Computed values

When aqueous Si-H hydrolysis of the SiGe model cluster Si(GeH₃)F₂-H by H2O (3 further explicit waters, in pure water, an alternative to the lowest path found, associative path) is calculated with DLPNO-CCSD(T)/CBS//B3LYP-D4 plus ωB97M-V/SMD solvation (remark: this method missed its lab check; rough, as a constrained structure stands in for a saddle), the activation free energy at 25 °C (largest rise from the reactants or any earlier minimum) is 83.5 kJ/mol.
We ran ωB97M-V/C-PCM//B3LYP-D4 on the cleavage of the Si–N bond by aqueous F⁻ in the Si(OH)₃-NHCH₃ cluster model of SiCN (3 further explicit waters, etchant at 1 mol/L, associative path) (remark: this method missed its lab check; ωB97M-V's Si-N barriers are far below those from measured etch rates) and found that its activation free energy at 25 °C (largest rise from the reactants or any earlier minimum) is 43.2 kJ/mol and its log10 of the pseudo-first-order Eyring rate constant per bond in s⁻¹ at 25 °C and 1 mol/L etchant is 5.2.